Q: What does DFT-PBE give for La2YAlO6 [P3m1]?
A: The mean electron mass is 0.62 m_e.

Q: What does DFT (LDA) give for CuAu-ordered Ga2PAs [P-4m2]?
A: The volume is 20.8 Å³/atom.

Q: What does DFT-PBE give for Ga<sub>2</sub>Pt<sub>3</sub>Sn<sub>2</sub> [Cm, monoclinic]?
A: The mean distance from the Pt site to its first shell of neighbours is 2.792 Å.

Task: estimate the DFT-PBE result for Na2H2NI [Pm].
Answer: density 2.966 g/cm³, mean distance to the nearest neighbour 1.890 Å, lattice constant a 4.441 Å, lattice constant b 3.320 Å, lattice constant c 7.174 Å and β of the conventional cell 90.19 °

Q: What does PBE0@PBE give for a sheet of Al2TeSe (-1% biaxial strain in its plane)?
A: The calculated smallest direct gap is 3.218 eV.

Task: estimate the DFT (r2SCAN) result for CTiW [P3m1, trigonal] (at 10 GPa).
Answer: density of states within about 0.2 eV of the Fermi level 0.234 states/eV per atom and mean Fermi velocity 2.421 10⁵ m/s

Q: What does PET-OMat-S (machine-learned potential) give for CoMn<sub>2</sub> [Fmmm, orthorhombic] (remark: without LO-TO splitting)?
A: The top optical phonon is 276 cm-1.

Task: estimate the PET-OMat-S (machine-learned potential) result for Al<sub>3</sub>As<sub>5</sub>Ga<sub>3</sub>P [P3m1, trigonal].
Answer: bulk modulus 65 GPa

Task: estimate the DFT (LDA) result for Ca3In [Fm-3m].
Answer: density of states within about 0.2 eV of the Fermi level 0.701 states/eV per atom and mean Fermi velocity 3.823 10⁵ m/s

Q: What does DFT-PBEsol give for Ta2O5 [Pmm2] (-0.5% uniaxial strain along [100])?
A: The mean electron mass is 0.55 m_e.

Q: What does DFT (LDA) give for ordered GaTe<sub>0.25</sub>Se<sub>0.25</sub>S<sub>0.5</sub> [Fmm2, orthorhombic] (-0.5% uniaxial strain along [001])?
A: The calculated band gap is 0.00 eV.

Q: What does DFT-PBEsol give for FeNi<sub>5</sub>Pt<sub>2</sub> [P4/mmm, tetragonal] (+0.75% biaxial strain in the (001) plane)?
A: The density of states within about 0.2 eV of the Fermi level is 1.281 states/eV per atom, the spin polarisation near the Fermi level is -56.76 %, the largest spin moment on one atom is 2.910 μB, the energy relative to the unstrained cell is 1.065 meV/atom and the mean in-plane stress, positive in tension is 1.963 GPa.

Q: What does DFT (r2SCAN) give for an isolated sheet of MgP<sub>2</sub>S<sub>6</sub>Sn (+0.8% biaxial strain in its plane)?
A: The mean electron mass is 0.68 m_e.

Q: What does MACE-MPA-0 (machine-learned potential) give for BiLi<sub>2</sub>NbO<sub>6</sub> [R3, rhombohedral] (+1.2% biaxial strain in the (0001) plane)?
A: The energy relative to the unstrained cell is 1.736 meV/atom and the mean in-plane stress, positive in tension is 1.820 GPa.

Task: estimate the DFT-PBEsol result for CoOSZn [P3m1, trigonal].
Answer: net moment 0.74 μB/atom

Q: What does PBE+D3(BJ) give for Ga2AlN3 [P3m1]?
A: The volume is 11.5 Å³/atom.